Simulation summary

crystal & system & theory & kinetic energy of the Ga along the normal (at 13.39 fs) [eV] & kinetic energy of the Ga along the normal (at 24.66 fs) [eV] & kinetic energy of the Ga along the normal (at 40.1 fs) [eV] & kinetic energy of the Ga along the normal (at 54.31 fs) [eV] & kinetic energy of the Ga along the normal (at 72.34 fs) [eV] & kinetic energy of the Ga along the normal (at 91.89 fs) [eV] \\
\hline
adsorbate-free GaP(110) & recoil ejection of Ga from the surface, Ga atom 0.60 Å below the topmost atom, with 3 Ga-P bonds to the surface, 7.103 eV recoil along the outward surface normal, 1.25 nm² cell, 0 K, single trajectory & r2SCAN molecular dynamics & 6.23 & 5.03 & 3.79 & 3.41 & 2.98 & 2.43 \\